Calculated properties

When Ti impurity in Al3Ru2 [I4/mmm, #139] (chemical-potential range limited by precipitation of the pure elements or by vacancies forming spontaneously, without other compounds as competing phases) is calculated with RPBE on r²SCAN geometries (remark: the same calculation in r2SCAN missed its lab check; this route is in doubt), the activation energy for Ru-vacancy-mediated diffusion at equilibrium under Ru-rich conditions, referenced to the most stable site is 7.63 eV, the equilibrium activation energy Q for diffusion via Al vacancies in the Ru-rich limit, measured from its lowest-energy site is 2.63 eV, the equilibrium activation energy Q for diffusion via Ru vacancies in the Al-rich limit, measured from its lowest-energy site is 3.49 eV and the activation energy for Al-vacancy-mediated diffusion at equilibrium under Al-rich conditions, referenced to the most stable site is 4.09 eV.